crystal	space group	case	theory	result
rhombohedral BaTiO3	R3m	+0.8% uniaxial strain along [0001]	CHGNet 0.3.0+D3(BJ) (machine-learned potential)	strain energy Es 0.593 meV per atom; uniaxial stress (+ tensile, − compressive) 1.800 GPa
tantalum titanium carbide TaTiC₂	P4/mmm, tetragonal	+2.4% uniaxial strain along [100], other dimensions held	PET-OMat-S (machine-learned potential)	strain energy Es 9.491 meV per atom; uniaxial stress (+ tensile, − compressive) 11.57 GPa
AuCuAl4	Cccm	-1.2% uniaxial strain along [100]	MACE-MPA-0 (machine-learned potential)	strain energy Es 1.029 meV per atom; uniaxial stress (+ tensile, − compressive) -1.728 GPa
Ba₂TiOF₆	Cc, monoclinic	-3% uniaxial strain along [010]	GGA-PBEsol	strain energy Es 2.699 meV per atom; uniaxial stress (+ tensile, − compressive) -1.873 GPa
scandium gold germanide ScAuGe	P6₃mc, hexagonal	+1% biaxial strain in the (11-20) plane	PET-OMAD-S (machine-learned potential)	strain energy Es 1.631 meV per atom; mean in-plane normal stress in the tension-positive convention 1.391 GPa
BiSb₃SeTe₅	Cm, monoclinic	+2.4% biaxial strain in the (010) plane, other dimensions held	SevenNet-0+D3(BJ) (machine-learned potential)	strain energy Es 8.845 meV per atom; mean in-plane normal stress in the tension-positive convention 1.667 GPa
sodium palladium carbide Na₂PdC₂	P-3m1, trigonal	+1.2% biaxial strain in the (0001) plane	WC	strain energy Es 1.117 meV per atom; mean in-plane normal stress in the tension-positive convention 0.778 GPa
C	-	sheet, -2.4% biaxial strain in its plane	GGA-PBEsol	strain energy Es 42.61 meV per atom; average in-plane stress (tensile positive) -11.37 N/m